DFT results

- Mo Σ11(332) grain boundary: r2SCAN (on a learned potential's structure, mesh ang: 45) grain boundary energy 1.948 J/m2